Calculated properties

Crystal & Case & Method & Remark & Result \\
\hline
MoBr$_3$ adsorbed on the Si-terminated Mo$_5$Si$_3$(110) surface & - & rev-vdW-DF2 & - & zero-point energy change on adsorption (ΔZPE) 0.03 eV; net atoms-in-molecules (AIM) charge of the adsorbate -0.77 e; work function change upon adsorption at one adsorbate per 1.01 nm² 0.46 eV; highest-frequency harmonic mode of the adsorbate 262 cm-1 \\
baddeleyite-type hafnium dioxide & carbon on the oxygen site complexed with sulfur on the oxygen site, charge -1, spin 1/2, on the O site with 4 Hf at a mean 2.20 Å and the O site with 3 Hf at a mean 2.08 Å, about C1 symmetry, nucleus: Hf with 6 O at 2.10 to 2.23 Å, 1 C at 2.20 Å and 1 S at 3.02 Å, 2.2 Å from the atom with the most spin & hybrid DFT (HSE06) & this charge is never the stable one; the isotropic part lacks core polarization & ¹⁷⁷Hf principal hyperfine coupling constant (smallest in magnitude) -5.81 MHz; intermediate-magnitude principal value of the ¹⁷⁷Hf hyperfine tensor -8.29 MHz; ¹⁷⁷Hf HFC principal value A$_{ii}$ (greatest in magnitude) -8.89 MHz \\